Computed values

Q: What does PET-OMat-S (machine-learned potential) give for a neutral La vacancy in LaYCu₂ (P4/mmm) (32-atom cell, from the pure elements)?
A: The defect formation enthalpy ΔH_f is 1.57 eV.

Task: estimate the r2SCAN result for Al on the Ni site (site 1 of 3) in parkerite-type Ni₃Bi₂Se₂ (1 in 12).
Answer: unit cell dimension a 11.26 Å, unit-cell parameter b 8.312 Å, cell parameter along the c axis 8.129 Å, mean distance between the dopant and its 2 nearest neighbours 2.413 Å and per-atom volume change ΔV/V_0 1.769 %

Task: estimate the HSE06 result for hcp Ru.
Answer: average DOS within approximately ±0.4 eV of the Fermi level 0.640 states/eV per atom

Q: What does r2SCAN give for a neutral Pd vacancy in Pd₆Ga₈Al (R-3) (30-atom cell)?
A: The average outward breathing displacement of the defect's nearest neighbours is -0.069 Å and the maximum host-atom displacement is 0.164 Å.

Task: estimate the PBEsol result for N substituting for O (site 7 of 7) in Eu2CoS2Te2O14 (P-1) (1 in 28).
Answer: substitution energy E_sub 4.06 eV

Q: What does optB88-vdW give for F on the O site in infinite-layer BaCuO₂ (1 in 16) (remark: doubtful: it includes the strain energy of another functional's geometry)?
A: The substitution energy E_sub is -2.09 eV.

Q: What does HSE06 give for a neutral N vacancy (site 4 of 4) in In3N2As (Cm) (36-atom cell)?
A: The average DOS within approximately ±0.4 eV of the Fermi level is 0.097 states/eV per atom.

Q: What does PET-OMat-S (machine-learned potential) give for BaSrTiMnSe₆ (P3m1)?
A: The V/N is 25.3 Å^3/atom.

Task: estimate the MACE-MPA-0 (machine-learned potential) result for a (001) slab of MgIr₂O₆ (P4₂/mnm) (9.3 Å film).
Answer: surface formation energy 1.62 J m-2

Task: estimate the r2SCAN result for Fe5Ge3 (Im-3m) (remark: doubtful).
Answer: ΔE_f 0.17 eV per atom

Task: estimate the HSE06 result for neutral Hf on the Ti site (site 2 of 2) in HfTi₃Mo₄C₈ (P2/m) (32-atom cell, from the pure elements) (remark: doubtful: it includes the strain energy of another functional's geometry).
Answer: defect formation enthalpy ΔH_f 0.16 eV

Task: estimate the HSE06 result for Pt on the Te site (next to 3 As) in Ge₂As₂Te₅ (P-3m1) (5% Pt).
Answer: computed largest energy gap near the Fermi level 0.401 eV and computed energy gap between occupied and unoccupied states 0.401 eV

Q: What does PBEsol+SOC give for P on the S site (site 1 of 3) in BeLa₃LuS₇ (P6₃) (1 in 14)?
A: The largest local spin magnetic moment μ_spin is 0.263 μ_B and the largest magnitude of the atomic orbital moment μ_L is 0.006 μ_B.

Task: estimate the r2SCAN result for Cd on the In site (site 2 of 2) in In₂Ga₅P₇ (Cm) (1 in 4) (remark: doubtful).
Answer: substitution energy E_sub 1.06 eV

Q: What does HSE06 give for the (100) surface of ScBiS3 (P21/m) (18.3 Å film)?
A: The ionization potential is 7.21 eV.

Q: What does PET-OMat-S (machine-learned potential) give for YAgS₂ (P3m1)?
A: The ΔE_f is -1.36 eV per atom.